With RPBE//rev-vdW-DF2, we obtain for the reaction CH3CH(CH3)OH* → CH3CH(CH3)O* + H* on Ru(0001) precovered with 4.9 C2H5 per nm² (1.02 nm² cell) (remark: the layer has a lower arrangement that the search missed; the search may have missed a lower arrangement of the layer) an E_TS(covered) − E_TS(clean), both relative to the gas phase of 0.68 eV.